1. Pb2Sn4SSe5 (space group Cm, no. 8): r2SCAN meta-GGA cell parameter a 22.11 Å, lattice parameter b 4.265 Å, c-axis lattice parameter 7.560 Å, mass density 6.492 g/cm3, average nearest-neighbour interatomic distance 2.861 Å, β (conventional cell) 109.2 degrees
2. SnSi3O8 (space group P3, no. 143): DFT (PBE) mass density 2.543 g/cm3, average nearest-neighbour interatomic distance 1.649 Å, cell parameter a 5.246 Å, c-axis lattice parameter 9.065 Å, mean distance between the tin site and the 4 closest atoms 1.943 Å
3. Li2Co3NbO8 (space group P63mc, no. 186): PBE+U maximum local spin moment 0.000 Bohr magnetons
4. 2H-tungsten(IV) telluride (space group P63/mmc, no. 194), +1.5% uniaxial deformation along [1-100]: DFT (PBEsol) calculated minimum direct energy gap 0.848 eV
5. Si3Ge5 (space group Cm, no. 8): r2SCAN meta-GGA volume 21.7 Å³/atom
6. GaB3SbAs3 (space group R3m, no. 160): DFT (PBEsol) mass density 5.532 g/cm3, average nearest-neighbour interatomic distance 2.179 Å, cell parameter a 7.260 Å, c-axis lattice parameter 8.851 Å, mean distance between the arsenic site and the 4 closest atoms 2.196 Å
7. Sb2Se2Te (space group R3m, no. 160): PET-MAD-S 1.6+D3(BJ) (machine-learned potential) (remark: without LO-TO splitting) highest optical phonon frequency at Γ 194 cm⁻¹
8. MoSTe (space group F-43m, no. 216): CHGNet 0.3.0 (machine-learned potential) longitudinal wave velocity of the polycrystalline aggregate 2.041 km s⁻¹, S-wave velocity of the polycrystalline material 0.712 km s⁻¹, ΘD (elastic) 85.47 K
9. AlB3N4 (space group R3m, no. 160), under 1 GPa pressure: r2SCAN+rVV10 calculated electronic band gap 0.78 eV
10. Mg2SnSiN4 (space group I-4), -3% biaxial strain in the (001) plane, other dimensions held: DFT (PBEsol) hole effective mass (harmonic mean over directions) 1.121 m_e, strain energy 24.64 meV/atom, average of the two in-plane principal stresses (tension taken as positive) -11.30 GPa
11. Ta2VN3 (space group P-6): DFT-LDA (remark: doubtful) DOS within ~0.2 eV of EF 0.183 states/eV per atom
12. MnFePd6 (space group Fm-3m, no. 225): DFT (PBEsol) volume 14.2 Å³/atom
13. antifluorite K2O (space group Fm-3m), +0.8% uniaxial strain along [111]: DFT-LDA strain energy 0.106 meV/atom, uniaxial stress σ (positive in tension) 0.219 GPa
14. Co4Pd (space group Cmcm, no. 63), -3% uniaxial deformation along [100]: DFT (PBE) magnetic moment per atom 1.45 μB per atom
15. Ti6NbN7 (space group R-3m, no. 166), under 3 GPa pressure: DFT (PBE) cell parameter a 3.005 Å, c-axis lattice parameter 51.86 Å, mass density 5.875 g/cm3, average nearest-neighbour interatomic distance 2.121 Å, shortest N nearest-neighbour distance 2.104 Å, longest N–neighbour distance in the first coordination sphere 2.201 Å
16. BaSiO2S (space group P4/mmm, no. 123), under 10 GPa pressure: DFT-LDA volume 13.1 Å³/atom
17. WMo3N4 (space group C2/m, no. 12), ε_biax = +1.5% in the (001) plane: DFT (PBE) longest Mo–neighbour distance in the first coordination sphere 2.220 Å, strain perpendicular to the (001) plane -0.944 %
18. In5AlP4As2 (space group P3m1, no. 156), ε_biax = -3% in the (0001) plane: DFT (PBEsol) volume 24.3 Å³/atom
19. InAl3N4 (space group Cm, no. 8), -3% uniaxial deformation along [010]: r2SCAN meta-GGA (remark: doubtful) hole effective mass (harmonic mean over directions) 1.006 m_e
20. HfNiGe2Si2 (space group C2, no. 5): DFT (PBEsol) mass density 7.981 g/cm3, average nearest-neighbour interatomic distance 2.580 Å, cell parameter a 5.029 Å, lattice parameter b 8.150 Å, c-axis lattice parameter 5.073 Å, β (conventional cell) 118.6 degrees
21. Ta3W4 (space group R3, no. 146), shear strain of +3% between the [1-100] and [11-20] directions: EAM (force field) strain energy 5.510 meV/atom, shear stress 3.580 GPa
22. Li2AgSn2 (space group I41/amd): DFT (PBEsol) formation energy -0.35 eV per atom
23. ScGaAl6N8 (space group C2/m, no. 12), ε_biax = +1.5% in the (100) plane: AM05 calculated electronic band gap 2.59 eV
24. Sn3GeSi2N8 (space group Pm, no. 6), under biaxial strain of +1.5% in the (100) plane, other dimensions fixed: DFT-LDA (remark: doubtful) hole effective mass (harmonic mean over directions) 1.774 m_e